DFT results

HfV₆Rh [P4mm, tetragonal] | DFT (r2SCAN) | max. atomic moment: 1.54 μ_B | net magnetization: 0.00 T | unsigned degree of spin polarisation at E_F: 0.00 % | energetic preference for ferromagnetism over the lowest-lying alternative ordering: -22 meV per magnetic atom
(101̄1) Ir₂Si₃Te₃ surface [R3̄, rhombohedral] | r2SCAN+D4 | surface energy per unit area: 1.14 J m-2
(101) TlNi₂Te₂ surface [I4/mmm, tetragonal] | DFT (r2SCAN) | E_vac − E_F: 4.22 eV
Ba₅Mn₂Cu₂Al₂As₆Te₂ [I4̄m2, tetragonal] | DFT (r2SCAN) | magnetic moment per atom: 0.00 Bohr magnetons per atom
SrCdSn [P6₃mc, hexagonal] | r2SCAN+rVV10 | theoretical density: 6.16 g/cc | energy above the lowest-energy combination of other phases: -49 meV atom⁻¹ | atomization energy per atom: 2.89 eV per atom | Fermi-level density of states: 0.06 per eV per atom
FeCrO₃ [Pnma, orthorhombic] | r2SCAN+U | formation energy from the elements: -2.00 eV per atom
SbSiTe₄ [P1̄, triclinic] | r2SCAN+rVV10 | magnetic moment per atom: 0.00 Bohr magnetons per atom
boron subarsenide (B₆As) | r2SCAN+rVV10 | elastic shear modulus: 184 GPa | tensile modulus: 419 GPa
Cu₂PtZrO₅ [Pnma, orthorhombic] | DFT (r2SCAN) | average volume per atom: 12.2 Å³/atom
La₂FeRhTe₆ [P2₁/c, monoclinic] | r2SCAN+rVV10 | magnetic moment per atom: 0.00 Bohr magnetons per atom
SrInRhO₄ [P1̄, triclinic] | DFT (r2SCAN) | formation energy from the elements: -1.90 eV per atom
MnTi₂O₆ [P4₂/mnm, tetragonal] | hybrid DFT (HSE06) | formation energy from the elements: -2.65 eV per atom
MgAlSb [P3m1, trigonal] | r2SCAN+rVV10 | magnetic moment per atom: 0.00 Bohr magnetons per atom
CuAgC [P-3m1] | DFT (r2SCAN) | theoretical density: 8.01 g/cc | energy above the lowest-energy combination of other phases: 688 meV atom⁻¹ | atomization energy per atom: 4.11 eV per atom | Fermi-level density of states: 0.44 per eV per atom
MoTeSe [Cm, monoclinic] | r2SCAN+rVV10 | formation energy from the elements: -0.52 eV per atom
Y₃Ni₁₆P₄Se₁₄ [P3̄, trigonal], NSP calculation | r2SCAN+rVV10 | average volume per atom: 18.7 Å³/atom